Simulation summary

ωB97X-D3(BJ) gives gaseous MoCpCl(CO)3 a dipole moment of 5.16 D.
ωB97M-V without VV10//ωB97X-D3(BJ) predicts that gaseous SbCl2(OtBu) (name: (tert-butoxo)dichloroantimony) has a dipole moment of 1.93 D.
ωB97X-D3(BJ) predicts that gaseous Pt(CH3S)Cl(CO)2 has a dipole moment of 3.08 D.
rev-vdW-DF2 gives gaseous Cr(C11H14)(CO)3 (C11H14 has SMILES CC1Cc2ccccc2C1C) (from the crystal with space group P212121, 4 formula units per primitive cell) a dipole moment of 6.33 D, a lowest harmonic wavenumber of 22 cm-1 and a mean Cr-C bond length of 2.083 Å.
ωB97M-V without VV10//ωB97X-D3(BJ) predicts that gaseous Co(NH2)(cod) (name: amido(1,5-cyclooctadiene)cobalt) has a dipole moment of 2.56 D.
rev-vdW-DF2 predicts that gaseous Cu3(C9H15N2)3 (C9H15N2 has SMILES CC(C)c1cc(C(C)C)[n-]n1) (from the crystal with space group P21/c, 4 formula units per primitive cell) has a dipole moment of 0.07 D and a mean Cu-N bond length of 1.842 Å.
ωB97X-V gives gaseous Mo(N(CH3)2)(SiH3O)Cl4 a dipole moment of 7.06 D.
ωB97X-D3(BJ) gives gaseous Ta(CH3O)4I a dipole moment of 2.68 D.
ωB97X-D3(BJ) gives gaseous CH3SiHClSi(CH3)2CH3 a dipole moment of 2.40 D.
ωB97X-D3(BJ) predicts that gaseous Sc(PH2)Cl2 has a dipole moment of 0.61 D.
ωB97X-D3(BJ) gives gaseous WCp2(OH)2 a dipole moment of 3.64 D.
ωB97X-D3(BJ) predicts that gaseous RhH3(PF3)3 has a dipole moment of 0.99 D.
ωB97X-D3(BJ) gives gaseous PtH(CH3)2(PH2)(cod) (cod: 1,5-cyclooctadiene) (remark: a species has a lower, rearranged form) a dipole moment of 4.53 D.
ωB97X-D3(BJ) gives gaseous W(OH)F5 a dipole moment of 3.61 D.
ωB97X-D3(BJ) gives gaseous Sn(NH2NH)(CH3)3 a dipole moment of 1.36 D.
ωB97X-D3(BJ) gives gaseous In(CH3S) a dipole moment of 2.21 D.